| formula | space group | system | functional | a [Å] | cell parameter along the c axis [Å] | ρ [g/cc] | mean NN distance [Å] | shortest Sr–X distance (X in the first shell) [Å] | distance from Sr to its farthest first-shell neighbor [Å] |
|---|---|---|---|---|---|---|---|---|---|
| tetragonal Sr2HfNiO6 | P4/mmm | biaxial ε∥ = -1.5%, (110) plane | r2SCAN | 4.007 | 7.647 | 6.879 | 2.075 | 2.668 | 2.875 |